formula, symmetry, method, result
La5PtTe4, I4/mmm, r²SCAN+rVV10, platinum electric field gradient (V_zz) 50.8 ×10²¹ V/m²; quadrupole asymmetry parameter for platinum 0.00
Ni₄Au₂Sn₇, C2/m, r²SCAN, gold electric field gradient (V_zz) -22.0 ×10²¹ V/m²; quadrupole asymmetry parameter for gold 0.92; magnitude of the Au quadrupole coupling constant 291 MHz; highest-frequency Au NQR line 164 MHz
Sc₂Ir₆C, Fm3̄m, r²SCAN, iridium electric field gradient (V_zz) -3.57 ×10²¹ V/m²; quadrupole asymmetry parameter for iridium 0.00; magnitude of the Ir quadrupole coupling constant 70.4 MHz; highest-frequency Ir NQR line 35.2 MHz
HfRhPtCu, Pmmm, r²SCAN, platinum electric field gradient (V_zz) 20.8 ×10²¹ V/m²; quadrupole asymmetry parameter for platinum 0.46
ZrPd₆Pt₂, C2/m, r²SCAN, platinum electric field gradient (V_zz) -7.31 ×10²¹ V/m²; quadrupole asymmetry parameter for platinum 0.74
Ta6Mo5Au, Immm, r²SCAN, gold electric field gradient (V_zz) 3.66 ×10²¹ V/m²; quadrupole asymmetry parameter for gold 0.10; magnitude of the Au quadrupole coupling constant 48.5 MHz; highest-frequency Au NQR line 24.3 MHz
Sc₂ZrIr₂, P3̄m1, r²SCAN, iridium electric field gradient (V_zz) -8.63 ×10²¹ V/m²; quadrupole asymmetry parameter for iridium 0.00; magnitude of the Ir quadrupole coupling constant 170 MHz; highest-frequency Ir NQR line 85.1 MHz
SrY₂AgAu₂In₃, Amm2, r²SCAN, gold electric field gradient (V_zz) 26.1 ×10²¹ V/m²; quadrupole asymmetry parameter for gold 0.07; magnitude of the Au quadrupole coupling constant 345 MHz; highest-frequency Au NQR line 173 MHz
AuTi₄N₂S, P6̄m2, r²SCAN, gold electric field gradient (V_zz) -36.6 ×10²¹ V/m²; quadrupole asymmetry parameter for gold 0.00; magnitude of the Au quadrupole coupling constant 484 MHz; highest-frequency Au NQR line 242 MHz
CaNiIrSi₂, I4̄m2, r²SCAN, iridium electric field gradient (V_zz) -8.40 ×10²¹ V/m²; quadrupole asymmetry parameter for iridium 0.02; magnitude of the Ir quadrupole coupling constant 166 MHz; highest-frequency Ir NQR line 82.9 MHz
HfZr2Ni2AuZn3, Amm2, r²SCAN, hafnium electric field gradient (V_zz) 8.49 ×10²¹ V/m²; quadrupole asymmetry parameter for hafnium 0.05; magnitude of the Hf quadrupole coupling constant 692 MHz; highest-frequency Hf NQR line 148 MHz
Ba₈Pd₅Au, I4̄, r²SCAN, gold electric field gradient (V_zz) -12.5 ×10²¹ V/m²; quadrupole asymmetry parameter for gold 0.00; magnitude of the Au quadrupole coupling constant 165 MHz; highest-frequency Au NQR line 82.4 MHz
Ti₂MoAu, P4/mmm, r²SCAN, gold electric field gradient (V_zz) -27.6 ×10²¹ V/m²; quadrupole asymmetry parameter for gold 0.00; magnitude of the Au quadrupole coupling constant 365 MHz; highest-frequency Au NQR line 183 MHz
MgPtAl₄, Cmcm, r²SCAN, platinum electric field gradient (V_zz) -7.71 ×10²¹ V/m²; quadrupole asymmetry parameter for platinum 0.54
Y2PtGe6, Amm2, r²SCAN, platinum electric field gradient (V_zz) -6.85 ×10²¹ V/m²; quadrupole asymmetry parameter for platinum 0.52
PtCuAu, Cmcm, r²SCAN, platinum electric field gradient (V_zz) 4.03 ×10²¹ V/m²; quadrupole asymmetry parameter for platinum 0.01
Cs₂K₂HgAs₂, R3̄m, r²SCAN+rVV10, cesium electric field gradient (V_zz) 0.02 ×10²¹ V/m²; magnitude of the Cs quadrupole coupling constant 0.0017 MHz; highest-frequency Cs NQR line 0.0004 MHz
PdPt₂Cu₆, R3̄m, r²SCAN, platinum electric field gradient (V_zz) -12.5 ×10²¹ V/m²; quadrupole asymmetry parameter for platinum 0.00
Ba₂Pt₂In₃, C2/m, r²SCAN, platinum electric field gradient (V_zz) 18.9 ×10²¹ V/m²; quadrupole asymmetry parameter for platinum 0.08
La₃Ir₂Ge₇, Cmmm, r²SCAN, iridium electric field gradient (V_zz) -5.89 ×10²¹ V/m²; quadrupole asymmetry parameter for iridium 0.15; magnitude of the Ir quadrupole coupling constant 116 MHz; highest-frequency Ir NQR line 58.4 MHz
NbPtGa₂, P4/mmm, r²SCAN, platinum electric field gradient (V_zz) 19.9 ×10²¹ V/m²; quadrupole asymmetry parameter for platinum 0.00
BaAu₂ZnGa, I4̄m2, r²SCAN, gold electric field gradient (V_zz) 10.4 ×10²¹ V/m²; quadrupole asymmetry parameter for gold 0.17
SrAu₂Al₂, I4/mmm, r²SCAN, gold electric field gradient (V_zz) 0.92 ×10²¹ V/m²; quadrupole asymmetry parameter for gold 0.00
Y₂AuAl₆Ge₄, R3̄m, r²SCAN, gold electric field gradient (V_zz) 8.36 ×10²¹ V/m²; quadrupole asymmetry parameter for gold 0.00; magnitude of the Au quadrupole coupling constant 111 MHz; highest-frequency Au NQR line 55.3 MHz
HgZnNiF6, P-31c, r²SCAN+U, nickel electric field gradient (V_zz) 0.134 ×10²¹ V/m²; magnitude of the Ni quadrupole coupling constant 0.525 MHz; highest-frequency Ni NQR line 0.263 MHz
Zr3Au2Ga4, C2/m, r²SCAN, gold electric field gradient (V_zz) 13.6 ×10²¹ V/m²; quadrupole asymmetry parameter for gold 0.04; magnitude of the Au quadrupole coupling constant 179 MHz; highest-frequency Au NQR line 89.6 MHz
SrAg₃Au₂, P6/mmm, r²SCAN, gold electric field gradient (V_zz) -22.9 ×10²¹ V/m²; quadrupole asymmetry parameter for gold 0.00; magnitude of the Au quadrupole coupling constant 302 MHz; highest-frequency Au NQR line 151 MHz
SrIrSi₃, I4mm, r²SCAN, iridium electric field gradient (V_zz) -5.41 ×10²¹ V/m²; quadrupole asymmetry parameter for iridium 0.00
Mg₄PtAg, C2/m, r²SCAN, platinum electric field gradient (V_zz) -5.28 ×10²¹ V/m²; quadrupole asymmetry parameter for platinum 0.54
RbHgRhF₆, P312, r²SCAN, mercury electric field gradient (V_zz) 16.5 ×10²¹ V/m²; quadrupole asymmetry parameter for mercury 0.00
Ba₆Au₂AsI₃, C2/m, r²SCAN+rVV10, gold electric field gradient (V_zz) 28.2 ×10²¹ V/m²; quadrupole asymmetry parameter for gold 0.18; magnitude of the Au quadrupole coupling constant 373 MHz; highest-frequency Au NQR line 187 MHz; arsenic electric field gradient (V_zz) 3.16 ×10²¹ V/m²
Ca₈Ir₂Cu, Cm, r²SCAN, iridium electric field gradient (V_zz) -10.2 ×10²¹ V/m²; quadrupole asymmetry parameter for iridium 0.13; magnitude of the Ir quadrupole coupling constant 201 MHz; highest-frequency Ir NQR line 101 MHz